First-principles data

Task: estimate the r2SCAN result for double perovskite La₂CuIrO₆ [P-1, No. 2].
Answer: formation energy -2.30 eV per atom

Q: What does r2SCAN give for ScTiC₂ [P6₃/mmc, No. 194]?
A: The quadrupole coupling size (Ti) is 18.8 MHz, the highest NQR line (Ti) is 4.02 MHz, the field gradient Vzz (C) is 2.91 ×10²¹ V/m² and the field gradient's asymmetry (C) is 0.00.